Calculated properties

Task: estimate the r2SCAN meta-GGA result for chlorine at the [1-10] tilt Σ11 (113) symmetric coincidence-site-lattice grain boundary in FCC Cu (one solute per 0.85 nm² of boundary area) (remark: not checked against measurements).
Answer: solute energy at the fracture surface, left in place after cleavage, relative to substitutional solution in bulk Cu (negative = segregates) -3.84 eV